crystal, case, method, remark, result
an O vacancy with 2 N in place of 2 O beside it near the interface of amorphous HfO2 on amorphous InGa3Zn2O8, 0.7 Å into the amorphous InGa3Zn2O8 from interface 1, HSE, one site in one model; the defect moves or rebonds away from this site; this method missed its lab check, isotropic N-14 hyperfine coupling of the atom with the most spin (charge state +1) 23.2 MHz
"near-interfacial V_O defect with one N atom added, a-Al₂O₃ on a-InGa₃Zn₂O₈", "within non-crystalline InGa₃Zn₂O₈, 1.1 Å from interface no. 1", HSE, one site in one model; this method missed its lab check, isotropic N-14 hyperfine coupling of the atom with the most spin (charge state +2) 32.3 MHz
Ga vacancy near the interface of Al2O3 on GaN(0001), "GaN side of interface 2, the N-face (0001̄) of GaN facing Al₂O₃, 1.6 Å in, 4 N neighbours", HSE, one site in one model; this method missed its lab check, isotropic N-14 hyperfine coupling of the atom with the most spin (charge state 0) 10.8 MHz
an O vacancy with added N near the interface of amorphous Al2O3 on amorphous InGaZn4O7, 0.2 Å into the amorphous InGaZn4O7 from interface 2, HSE, one site in one model; this method missed its lab check, isotropic N-14 hyperfine coupling of the atom with the most spin (charge state 0) 26.7 MHz
"N substituting for O, with F added, near the a-Al₂O₃/a-InGaZnO₄ interface", "within non-crystalline InGaZnO₄, 0.2 Å from interface no. 1", HSE, one site in one model; this method missed its lab check, isotropic N-14 hyperfine coupling of the atom with the most spin (charge state +2) 25.6 MHz
a Se vacancy with added N near the interface of amorphous HfO2 on monolayer WSe2, 1.6 Å into the monolayer WSe2 from interface 1, HSE06+D3(BJ), one site in one model; this method missed its lab check, isotropic N-14 hyperfine coupling of the atom with the most spin (charge state 0) 26.9 MHz
"near-interfacial V_O defect with one N atom added, a-SiO₂ on a-InGaZnO₄", "within non-crystalline InGaZnO₄, 0.8 Å from interface no. 1", HSE, one site in one model; the passivant doesn't stay bonded at the defect; its depth differs with its charge; this method missed its lab check, isotropic N-14 hyperfine coupling of the atom with the most spin (charge state +4) 14.1 MHz
N on O's site with added H near the interface of amorphous Al2O3 on bixbyite In2O3(001), 7.2 Å into the bixbyite In2O3 from interface 1, HSE, one site in one model; the passivant doesn't stay bonded at the defect; this method missed its lab check, isotropic N-14 hyperfine coupling of the atom with the most spin (charge state +3) 28.1 MHz
"V_O plus 2 N replacing 2 neighboring O, near the a-HfO₂/a-In₃GaZn₂O₈ heterointerface", "within non-crystalline In₃GaZn₂O₈, 0.5 Å from interface no. 1", HSE, one site in one model; this method missed its lab check, isotropic N-14 hyperfine coupling of the atom with the most spin (charge state +1) 25.7 MHz
"near-interfacial V_O defect with one N atom added, a-HfO₂ on a-InGaZn₄O₇", "within non-crystalline InGaZn₄O₇, 1.8 Å from interface no. 1", HSE, one site in one model; this method missed its lab check, isotropic N-14 hyperfine coupling of the atom with the most spin (charge state +4) 41.6 MHz
"V_O plus 2 N replacing 2 neighboring O, near the a-HfO₂/a-In₂O₃ heterointerface", "within non-crystalline HfO₂, 0.0 Å from interface no. 1", HSE, one site in one model; the defect moves or rebonds away from this site; this method missed its lab check, isotropic N-14 hyperfine coupling of the atom with the most spin (charge state +1) 23.7 MHz